ordered Hf0.75Ti0.25As [P3m1, trigonal], substitutional Nb impurity at the Ti site (Nb(Ti)), 1-in-4 replacement by r2SCAN meta-GGA => substitution energy 1.03 eV
chalcopyrite-type zinc tin phosphide, substitutional Si impurity at the Sn site (Si(Sn)), 1-in-8 replacement by WC (remark: doubtful: it includes the strain energy of another functional's geometry) => substitution energy -0.36 eV